First-principles data

At the PBEsol on r2SCAN geometries level, Sn on Ru's site in RuSi (Pm-3m) (rich limits set by the pure elements or spontaneous vacancies, ignoring other compounds) (remark: not checked against measurements; may not be converged with the cell's size) shows a solution energy (Ru-rich, Sn from bulk Sn) of 5.32 eV and a solution energy (Si-rich, Sn from bulk Sn) of 4.40 eV. According to PBEsol on rescaled r2SCAN geometries, Br trapped at a vacancy of Al in TiAl3 (I4/mmm) (the lowest of the inequivalent Al sites, Br next to 4 Ti and 8 Al, including the vacancy's formation, Br taken from Br2 gas, removed Al referred to the pure element) (remark: not checked against measurements) has a solution energy (without zero-point energy) of 1.45 eV and a solution energy (with zero-point energy from r2SCAN) of 1.47 eV.